First-principles data

1. Ni2SeS [No. 35]: DFT (r2SCAN) highest phonon frequency 340 cm-1, mean phonon frequency 194 cm-1, Debye temperature of the mean phonon frequency 372 K, widest phonon gap 38 cm-1, zero point energy 36.0 meV/atom, isochoric specific heat at 298 K 0.400 J/(g K)
2. FeTi2O2(PO4)2 [No. 14]: r²SCAN+U highest phonon frequency 1214 cm-1, highest longitudinal phonon frequency at gamma 1211 cm-1, mean phonon frequency 474 cm-1, Debye temperature of the mean phonon frequency 910 K, widest phonon gap 165 cm-1, zero point energy 88.2 meV/atom
3. MnPtSnO6 [No. 102]: r²SCAN+U highest phonon frequency 790 cm-1, mean phonon frequency 409 cm-1, Debye temperature of the mean phonon frequency 784 K, widest phonon gap 113 cm-1, zero point energy 76.0 meV/atom, isochoric specific heat at 298 K 0.345 J/(g K)
4. NbMnSi [No. 189]: DFT (r2SCAN) highest phonon frequency 442 cm-1, mean phonon frequency 252 cm-1, Debye temperature of the mean phonon frequency 484 K, widest phonon gap 66 cm-1, zero point energy 46.9 meV/atom, isochoric specific heat at 298 K 0.372 J/(g K)
5. AgMnF4 [No. 14]: r²SCAN+U highest phonon frequency 655 cm-1, highest longitudinal phonon frequency at gamma 640 cm-1, mean phonon frequency 246 cm-1, Debye temperature of the mean phonon frequency 471 K, widest phonon gap 58 cm-1, zero point energy 45.7 meV/atom
6. LiIn(CN2)2 [Pbcn]: DFT (r2SCAN) highest phonon frequency 2259 cm-1, mean phonon frequency 556 cm-1, Debye temperature of the mean phonon frequency 1066 K, widest phonon gap 690 cm-1, zero point energy 103.4 meV/atom, isochoric specific heat at 298 K 0.662 J/(g K)
7. AlMoO3 [No. 11]: r²SCAN+U highest phonon frequency 905 cm-1, highest longitudinal phonon frequency at gamma 904 cm-1, mean phonon frequency 426 cm-1, Debye temperature of the mean phonon frequency 817 K, widest phonon gap 38 cm-1, zero point energy 79.2 meV/atom
8. Tl2Sr3I8 [No. 12]: r²SCAN+rVV10 highest phonon frequency 159 cm-1, highest longitudinal phonon frequency at gamma 158 cm-1, mean phonon frequency 69 cm-1, Debye temperature of the mean phonon frequency 132 K, widest phonon gap 21 cm-1, zero point energy 12.8 meV/atom